DFT results

GGA-PBE run on Ga₅W₂(100) surface in P4/mbm, No. 127, 9.1 Å thin film (remark: doubtful: it includes the strain energy of another functional's geometry) finished: surface energy γ = 1.39 J/m^2